First-principles data

1. Sc4NaP4 [P4/nmm]: r2SCAN theoretical density 2.84 g/cm3, cohesive energy 4.89 eV/atom, N(EF) 0.134 per eV per atom
2. Mo3Hg2Te3 [Cmcm]: r²SCAN+rVV10 theoretical density 8.73 g/cm3, energy relative to competing phases 15 meV atom⁻¹, cohesive energy 3.55 eV/atom, N(EF) 0.29 per eV per atom